Computed values

## GaTi$_3$O (Cmcm)
r2SCAN results
formation energy from the elements: -1.47 eV/atom

## Ni$_4$Ru (Immm)
r2SCAN results
a-axis length: 2.523 angstrom
lattice parameter b: 3.542 angstrom
cell length c: 12.43 angstrom
crystallographic density D$_x$: 10.04 g/cm^3
mean nearest-neighbour distance: 2.456 angstrom
shortest interatomic contact: 2.446 angstrom

## In4AlPSb4 (Imm2), (100) surface, 6.7 Å film
HSE06 results
calculated band gap: 0.82 eV

## γ-AlTi (P4/mmm), Mo-for-Al substitution, 1 in 16
rev-vdW-DF2 results
remark: doubtful: it includes the strain energy of another functional's geometry
substitution energy E$_{sub}$: 0.71 eV

## Ru$_5$Hf$_4$Y (P4/mmm)
vdW-DF2 results
calculated band gap: 0.00 eV

## AgMgBa, (001) thin film, about 9 Å thick (on the ordered crystal's own axes), with Sr for the outermost Ba
PBEsol results
work function Φ: 2.59 eV

## RbSb (P2$_1$/c), S-for-Sb substitution (8-fold site), 1 in 16
PBEsol results
substitution energy E$_{sub}$: -0.43 eV

## PdRu$_3$Sc$_4$ (P4/mmm), neutral Ru monovacancy (site 1 of 3), 32-atom cell, from the pure elements
r2SCAN+SOC results
formation energy: 1.94 eV

## Y$_8$CSe$_3$S$_4$ (R$\bar{3}$m), Lu-for-Y substitution (next to 3 S and 3 Se), 1 in 16
v2-sregTM results
density of states within about 0.4 eV of the Fermi energy: 0.346 states/eV per atom

## Cu6TaVTe8 (P-4m2), Sb substituting for Te (next to 3 Cu and 1 V), 12.5% Sb
HSE06 results
calculated maximum bandgap in the neighbourhood of the Fermi energy: 1.087 eV
calculated E$_{gap}$ (HOMO-LUMO): 0.000 eV

## CaCu8As4 (I4/m)
SevenNet-0 (machine-learned potential) results
lowest q = 0 optical phonon frequency ν$_{opt}$ (minus sign if imaginary): 25.40 cm-1

## NiCuAl2 (Cm), neutral Al vacancy (next to 9 Al and 3 Ni), 36-atom cell
r2SCAN results
density of states within about 0.4 eV of the Fermi energy: 0.521 states/eV per atom

## BGe$_5$N$_8$ (P1), far pair
PBEsol+D3 results
remark: doubtful: it includes the strain energy of another functional's geometry
E(pair) − E(isolated defects): -0.140 eV

## Al$_2$GaIn$_2$As$_5$(1 0 0) slab (C2), 9.2 Å film
SevenNet-0 (machine-learned potential) results
surface energy per unit area: 0.64 J/m2

## Ni$_3$CoFe$_2$ (P$\bar{3}$m1)
PBEsol+DMFT results
maximum long-time d-shell magnetic moment in the paramagnetic phase: 1.779 Bohr magnetons
largest instantaneous d-shell magnetic moment: 2.365 Bohr magnetons
m*/m$_{band}$: 2.910

## RhWV$_2$(1 1 0) slab (P4/mmm), 8.6 Å film
LDA results
calculated band gap: 0.00 eV